Calculated properties

a-InGaZnO₄, O atom (bonded to 1 In and 3 Ga; to 1 In and 2 Ga without the defect; 2.72 Å from the defect) at interstitial H (charge -1; as H on metal; nearest metals Ga at 1.7 Å, Zn at 1.8 Å, Ga at 2.9 Å, Zn at 2.9 Å and Ga at 3.2 Å) / LAK on r²SCAN geometries (remark: such values missed their lab check; a learned potential made the glass; usually not the lowest form at this charge) / ¹⁷O C_Q: -1.25 MHz